DFT results

We ran GGA-PBEsol on Ni₃PtSe₆ (#146) and found that its softest optical mode frequency at q = 0 (negative if unstable) is 96.90 cm-1. We ran r2SCAN meta-GGA on Al₂NiCo (#123) (at the lattice parameters of CoNiZn₂) and found that its softest optical mode frequency at q = 0 (negative if unstable) is 156.1 cm-1. We ran PET-MAD-S 1.6 (machine-learned potential) on TiHfSb (#129) and found that its softest optical mode frequency at q = 0 (negative if unstable) is 55.37 cm-1. When SrFeCoSi2 (I-4m2) is calculated with HSE06 hybrid DFT, the softest optical mode frequency at q = 0 (negative if unstable) is 146.0 cm-1. We ran HSE06 hybrid DFT on SrPtSb-type PtBaAs and found that its softest optical mode frequency at q = 0 (negative if unstable) is 69.47 cm-1. When In₅P₄Sb (#44) ((100) plane strained biaxially by -3.6%, remaining dimensions unchanged) is calculated with GGA-PBEsol, the softest optical mode frequency at q = 0 (negative if unstable) is 29.14 cm-1. When MoTiS₂Te₂ (#156) is calculated with r2SCAN+D3(BJ), the softest optical mode frequency at q = 0 (negative if unstable) is 24.74 cm-1. When RbBaBi (P63/mmc) is calculated with r2SCAN meta-GGA, the softest optical mode frequency at q = 0 (negative if unstable) is 50.51 cm-1.